Calculated properties

| compound | space group | functional | remark | result |
|---|---|---|---|---|
| ScPt$_{4}$ | #74 | r²SCAN | - | width of the energy range where the principal components of Re ε differ in sign 0.00 eV; ⟨ε$_{2}$^inter⟩ (800–2500 nm) 50 |
| ScWMoO$_{6}$ | #163 | r2SCAN+U | - | m$_{e}$* 1.50 m_e |
| Y2RuB10 | Pbam | r²SCAN | - | reflectivity for light of wavelength 450 nm 38 %; reflectivity for light of wavelength 550 nm 37 %; reflectivity for light of wavelength 633 nm 37 %; reflectivity for light of wavelength 650 nm 37 % |
| Cl6 H1 Ir1 | #12 | HSE06 | - | computed band gap 0.72 eV |
| HfNbBi | #12 | r²SCAN | - | principal component of the electric field gradient at the hafnium site -9.75 ×10²¹ V/m²; electric field gradient asymmetry η at the hafnium nucleus 0.95; modulus of the hafnium nuclear quadrupole coupling e²Qq/h 794 MHz; Hf NQR frequency ν$_{NQR}$ (highest line) 154 MHz; principal component of the electric field gradient at the niobium site 6.22 ×10²¹ V/m²; electric field gradient asymmetry η at the niobium nucleus 0.84 |
| V$_{13}$Cr$_{3}$ | #38 | r²SCAN | - | V 3d PDOS at E$_{F}$ (states/eV/V atom) 1.02; Cr 3d PDOS at E$_{F}$ (states/eV/Cr atom) 0.71 |
| Y2Pd4Ga3Al | P-4m2 | r²SCAN | - | volume 18.2 Å3/atom |
| Sc$_{3}$In$_{3}$ZrSe$_{8}$ | #166 | r2SCAN+rVV10 | - | onset of interband transitions 1.20 eV; solar absorptance of an opaque sample 65 %; visible light transmittance of a 10 nm film 40 %; width of the energy range where the principal components of Re ε differ in sign 0.00 eV; ⟨ε$_{2}$^inter⟩ (800–2500 nm) 0.82 |
| AgNiAlF6 | P-31c | r2SCAN+U shifted to the HSE06 gap | - | n$_{⊥c}$ (λ = 589 nm) 1.49; refractive index n$_{c}$ at 589 nm 1.47 |
| YRhIrGe2 | I-4m2 | r²SCAN | - | optical absorption per unit volume of a small spherical particle in water between 400 and 700 nm 18 μm²/μm³; optical absorption per unit volume of a small spherical particle in water between 700 and 1350 nm 5.5 μm²/μm³ |
| La$_{3}$YIn | #63 | r²SCAN | - | unscreened Drude plasma energy 3.20 eV; smallest principal Drude plasma energy ħω_p 2.82 eV; first (lowest) plasmon energy 10.79 eV; Q$_{LSP}$ (−ε′/ε″) at 633 nm 0.48; solar absorptance of an opaque sample 33 %; visible light transmittance of a 10 nm film 23 % |
| C$_{9}$H$_{10}$Br$_{3}$NO | #2 | r2SCAN+rVV10 | - | shear modulus μ 8.5 GPa; Young's modulus E 21.1 GPa; transverse contraction ratio 0.24; density ρ 2.48 g/cc; modulus of hydrostatic compression 13.5 GPa; universal anisotropy factor A$_{U}$ 0.70 |
| Sr$_{3}$Pd$_{2}$Ag | #62 | r²SCAN | - | free-carrier plasma frequency 2.23 eV; RMS Fermi velocity 3.25 ×10⁵ m/s; ρλ 35.1 ×10⁻¹⁶ Ω m²; minimum plasma frequency 2.13 eV; maximum plasma frequency 2.34 eV; best-axis ρλ 32.9 ×10⁻¹⁶ Ω m² |
| Zr$_{10}$In$_{3}$Bi$_{3}$ | #189 | r²SCAN | metallic, and in good metals electrons carry most of the heat | bulk modulus divided by modulus of rigidity 2.29; compressional wave velocity 4.44 km/s; transverse wave speed c$_{T}$ 2.33 km/s; average sound velocity 2.61 km/s; Debye temperature T$_{D}$ 272 K; lower limit of lattice thermal conductivity 0.62 W/m-K |
| Ti$_{12}$TaSn$_{3}$ | #47 | r²SCAN | - | principal component of the electric field gradient at the tantalum site 15.1 ×10²¹ V/m²; electric field gradient asymmetry η at the tantalum nucleus 0.32; modulus of the tantalum nuclear quadrupole coupling e²Qq/h 1156 MHz; Ta NQR frequency ν$_{NQR}$ (highest line) 245 MHz |
| BaIr$_{4}$In$_{2}$Ge$_{4}$ | #121 | r²SCAN | - | Ba 5p electron count per atom (filled states) 5.9; centre of gravity of the occupied Ba 5p states with respect to the top of the valence band -13.13 eV; Ir 5d electron count per atom (filled states) 8.1; centre of gravity of the occupied Ir 5d states with respect to the top of the valence band -3.02 eV; In 5s electron count per atom (filled states) 1.3; centre of gravity of the occupied In 5s states with respect to the top of the valence band -5.41 eV |